Computed values

## Ge2Si3 in Cm, -3% biaxial strain in the (010) plane
GGA-PBEsol results
first-shell Si bond distance (max.): 2.387 Å
perpendicular strain ε⊥ along the (010) normal: 1.876 %